Calculated properties

## Co4PtNi4 [I4/mmm]
EAM (force field) results
bulk modulus: 185 GPa

## Pt3Ag2 [R-3m], neutral Ag vacancy, 35-atom cell, Pt-rich
BEEF-vdW results
remark: doubtful: it includes the strain energy of another functional's geometry
formation enthalpy: 0.5 eV

## monoclinic In₅GaSe₆ [Cm, monoclinic]
r²SCAN+D3(BJ) results
atomic volume: 29 A^3/atom

## monoclinic LiRuO₃ [P2₁/m, monoclinic], (001) slab, thickness t = 21.3 Å
GGA-PBEsol results
E_surf: 0.9 J/m²

## Ir2CuAl4 [R-3m], (10-11) surface, 10.8 Å film
HSE06 hybrid DFT results
density of states within about 0.2 eV of the Fermi energy: 0.287 states/eV per atom

## tetragonal V₂CoPd [P4/mmm, tetragonal], (110) slab, thickness t = 5.5 Å
SevenNet-l3i5 (machine-learned potential) results
E_surf: 2.4 J/m²

## monoclinic Mg₃Cd₂Zn₂O₇ [Cm, monoclinic], neutral Zn vacancy defect (site 1 of 2), 42-atom cell, chemical potentials of the pure elements
BEEF-vdW results
remark: doubtful: it includes the strain energy of another functional's geometry
formation enthalpy: 5.8 eV

## rhombohedral PbBi₂S₄ [R3̄m, rhombohedral]
HSE06 hybrid DFT results
remark: doubtful: it includes the strain energy of another functional's geometry
formation energy per atom: -0.4 eV/atom

## Na6CdGe2 [C2/m], neutral Na-on-Cd antisite, 36-atom cell, from the pure elements
AM05 results
remark: doubtful: it includes the strain energy of another functional's geometry
formation enthalpy: 0.7 eV

## triclinic Y₈GaAl₂ [P1̄, triclinic], neutral Al vacancy defect, 33-atom cell, chemical potentials of the pure elements
HSE06 hybrid DFT results
remark: doubtful: it includes the strain energy of another functional's geometry
formation enthalpy: 2.0 eV

## Ni2AuIn2 [P3m1]
GGA-PBEsol results
density of states within about 0.4 eV of the Fermi energy: 0.566 states/eV per atom

## Al2GeTe [I-42d], (110) surface, 6.3 Å film
HSE06 hybrid DFT results
theoretical minimum vertical band gap: 0.453 eV

## monoclinic ZrTaNb₉ [Cm, monoclinic]
DFT-LDA results
atomic volume: 18 A^3/atom

## rhombohedral BiAlO₃ [R3c, rhombohedral], Sb incorporated on the Bi sublattice, on 1 of 8 sublattice sites
r2SCAN meta-GGA results
cell parameter a: 5.375 angstrom
cell parameter along the c axis: 13.41 angstrom
⟨d⟩ from the doped site to its 6 NNs: 2.369 angstrom
relative variation of the volume per atom: 0.482 %

## monoclinic Ag₂CuAl [P2/m, monoclinic], neutral Al vacancy defect, 32-atom cell, chemical potentials of the pure elements
r²SCAN+SOC results
remark: doubtful: it includes the strain energy of another functional's geometry
formation enthalpy: 1.2 eV

## tetragonal Mg₅LaAg₄ [P4/mmm, tetragonal], neutral Ag on the Mg site (site 2 of 3), 40-site supercell
r2SCAN meta-GGA results
mean outward relaxation of the nearest neighbours around the defect: -0.036 angstrom
maximum host-atom displacement Δr_max: 0.144 angstrom